Simulation summary

At the r2SCAN on r2SCAN+rVV10 geometries level, a surface F atom (bonded to Hf; 0.5 Å below the adsorbate-free surface's top heavy atom) beside intact adsorbed MoO2Cl2 on monoclinic HfO2(-111) fluorinated to 18.3 F atoms/nm² (adsorbate coverage of 0.76 per nm²) (remark: the surface is metastable, as it has a lower form; a bond of the surface opens) shows a ground-state partial charge on F from Bader analysis of -0.68 e and a q_Bader(F) with the core hole (hole charge included) of 0.04 e.